## Ge3Si7 [R3m], +2% biaxial strain in the (0001) plane
TPSS results
calculated smallest direct gap: 0.788 eV

## Ag2S [Cmcm, #63], +2.4% biaxial strain parallel to (100)
DFT-PBEsol results
calculated smallest direct gap: 0.931 eV
experimental value: unstrained Ag2S (α, P21/c): band gap = 0.9 eV (bulk, approximate value)